Simulation summary

formula	symmetry	case	theory	remark	result
HfO2	Pca21	C on O's site next to a vacancy of O, in its lowest form at each charge	r2SCAN meta-GGA	not checked against measurements	lowest principal value of the force dipole tensor at defect charge q = -4, Fermi level at the top of the valence band (positive when it dilates the crystal) -0.1 eV; second-largest principal value of the elastic dipole tensor P_ij at q = -4 with the Fermi level at the valence band edge (positive sign for expansion) 23.3 eV; elastic dipole tensor, max. principal value (q = -4, E_F at VBM, > 0 for expansion) 27.3 eV
4H-SiC	-	gold at the silicon position, global-minimum configuration found for each charge state	DD-r²SCAN	not checked against measurements	lowest principal value of the force dipole tensor at defect charge q = 0 (positive when it dilates the crystal) 13.0 eV; intermediate principal elastic dipole component, charge 0 (sign convention: positive = expansive) 13.0 eV; highest principal component of the elastic dipole tensor, P_max (charge state 0, positive for expansion of the host) 13.5 eV